DFT results

## the reaction Al(C2H5)(acac)* → Al(acac)* + C2H5* on Al/Rh-terminated RhAl(110), acac: acetylacetonate
rev-vdW-DF2 results
remark: this method missed its lab check
activation barrier from the adsorbed reactant: 0.85 eV

## the reaction CH3C(N)N* → CH3CN* + N* on Al/Co-terminated CoAl(110)
rev-vdW-DF2 results
remark: this method missed its lab check
activation barrier from the adsorbed reactant: 1.26 eV

## cleavage of oxygen from surface-bound MoOCl2, with MoCl2 and O both staying adsorbed, on tetragonal MoSi2(112) terminated by silicon
RPBE//rev-vdW-DF2 results
activation barrier from the adsorbed reactant: 0.26 eV

## surface reaction Rh(C2H5)(PF3)2_ads → Rh(PF3)2_ads + C2H5_ads over Rh(111)
RPBE//rev-vdW-DF2 results
activation barrier from the adsorbed reactant: 0.67 eV

## dissociation of adsorbed SiBr2Cl into SiBr2* and Cl* on Si-terminated C54 TiSi2(111)
optB88-vdW//rev-vdW-DF2 results
remark: the same calculation in rev-vdW-DF2 missed its lab check
activation barrier from the adsorbed reactant: 0.21 eV

## splitting of surface-bound NH into hydrogen and nitrogen adatoms on the (111) face of iridium already carrying 7.8 NH per square nanometer, in-plane cell area 1.03 nm²
r2SCAN+rVV10//rev-vdW-DF2 results
remark: the same calculation in rev-vdW-DF2 missed its lab check on clean surfaces' barriers
activation barrier from the adsorbed reactant: 1.08 eV
reverse activation barrier from the separately adsorbed products: 1.28 eV
energy of the transition state less that on the clean surface, both relative to the gas: 1.09 eV

## elementary step Al(CH3)BrCl* → AlBrCl* + CH3* on Al-terminated γ-phase TiAl(110)
RPBE//rev-vdW-DF2 results
activation barrier from the adsorbed reactant: 0.38 eV
energy of the transition state relative to the gas-phase reactant: -0.59 eV

## reaction W((CH3)3CN)2(N(CH3)2)2* → W((CH3)3CN)2(CH3NCH2)(N(CH3)2)* + H* on Si-terminated tetragonal WSi2(112)
optB88-vdW//rev-vdW-DF2 results
remark: the same calculation in rev-vdW-DF2 missed its lab check
activation barrier from the adsorbed reactant: 1.84 eV
energy of the transition state relative to the gas-phase reactant: -1.08 eV

## SiClF3(a) → SiClF2(a) + F(a) on NiSi(111)-Ni/Si
optB88-vdW//rev-vdW-DF2 results
remark: the same calculation in rev-vdW-DF2 missed its lab check; the saddle is mainly another motion than the bond's breaking
activation barrier from the adsorbed reactant: 0.66 eV
energy of the transition state relative to the gas-phase reactant: 0.29 eV

## surface reaction CH2C(O)CHNCHO_ads → OCHNCHCO_ads + CH2_ads over Cu(111)
rev-vdW-DF2 results
remark: this method missed its lab check; the top lies below the separated reactants or products
activation barrier from the adsorbed reactant: 1.38 eV

## CH2C(CH2)CH2O_ads → TMM_ads + O_ads on the (10-15) face of Ru, tmm: trimethylenemethane
RPBE//rev-vdW-DF2 results
activation barrier from the adsorbed reactant: 0.94 eV

## reaction C6H6* → cyclo[CCHCHCHCHCH]* + H* on Si-terminated Mo3Si(110)
rev-vdW-DF2 results
remark: this method missed its lab check
activation barrier from the adsorbed reactant: 1.01 eV
energy of the transition state relative to the gas-phase reactant: 0.49 eV

## the reaction N2* → 2 N* on Mo(110) precovered with 10.7 F per nm², 1.12 nm² cell
rev-vdW-DF2 results
remark: this method missed its lab check on clean surfaces' barriers; the layer rearranges into a higher form than its reference, and a lower one may exist; the layer has a lower arrangement that the search missed
activation barrier from the adsorbed reactant: 0.80 eV
reverse activation barrier from the separately adsorbed products: 2.76 eV

## CH2NH2(a) → CH2NH(a) + H(a) on HfN(100)-Hf/N
rev-vdW-DF2 results
remark: this method missed its lab check; the program warned about an electronic state; the barrier may be too low, as DFT didn't follow the whole path
activation barrier from the adsorbed reactant: 1.18 eV

## H atom transfer from adsorbed CH3CHCH2N(CH3)CH3 to the Al-terminated θ-CuAl2(001) surface, leaving CH3CHCHN(CH3)CH3*
r2SCAN+rVV10//rev-vdW-DF2 results
remark: the same calculation in rev-vdW-DF2 missed its lab check
activation barrier from the adsorbed reactant: 1.50 eV

## CH2CH(a) → C2H2(a) + H(a) on TiN(100)-N/Ti
rev-vdW-DF2 results
remark: this method missed its lab check
activation barrier from the adsorbed reactant: 1.61 eV

## the reaction NHNH* → NHN* + H* on W(110)
rev-vdW-DF2 results
remark: this method missed its lab check
activation barrier from the adsorbed reactant: 1.17 eV
energy of the transition state relative to the gas-phase reactant: -2.70 eV

## HI dissociation step (HI* → H* + I*) on IrSi(011) with Si termination in the b < a < c setting
optB88-vdW//rev-vdW-DF2 results
remark: the same calculation in rev-vdW-DF2 missed its lab check; the saddle is mainly another motion than the bond's breaking
activation barrier from the adsorbed reactant: 0.09 eV
energy of the transition state relative to the gas-phase reactant: -0.35 eV

## reaction EtCpH* → (EtCp)* + H* on Al/Ir-terminated IrAl(110), EtCpH: 1-ethylcyclopentadiene
RPBE//rev-vdW-DF2 results
activation barrier from the adsorbed reactant: 1.11 eV
energy of the transition state relative to the gas-phase reactant: 0.52 eV

## the reaction cyclo[CH(SiCl)CHCHCHCH]* → cyclo[CH(Si)CHCHCHCH]* + Cl* on Si-terminated MnP-type RhSi(011) (axes b < a < c)
rev-vdW-DF2 results
remark: this method missed its lab check
activation barrier from the adsorbed reactant: 0.24 eV

## AlH(CH3)F_ads → AlH(CH3)_ads + F_ads on aluminum-terminated Al3Ta(110)
rev-vdW-DF2 results
remark: this method missed its lab check; the top lies below the separated reactants or products
activation barrier from the adsorbed reactant: 0.59 eV
energy of the transition state relative to the gas-phase reactant: -1.43 eV

## surface reaction CCHCHCHCCC_ads → CCHCHCHC_ads + C2_ads at the Al/Ni-terminated (110) surface of NiAl
rev-vdW-DF2 results
remark: this method missed its lab check
activation barrier from the adsorbed reactant: 1.01 eV

## CH2OH_ads → CHOH_ads + H_ads on silicon-terminated NbSi2(10-12)
RPBE//rev-vdW-DF2 results
activation barrier from the adsorbed reactant: 0.96 eV

## surface reaction Ta(NH)Cl3* → TaCl3* + NH* on the N termination of ε-phase TaN(10-11)
rev-vdW-DF2 results
remark: this method missed its lab check; the saddle has no imaginary mode on a rigid slab; the barrier may be too low, as DFT didn't follow the whole path
activation barrier from the adsorbed reactant: 0.63 eV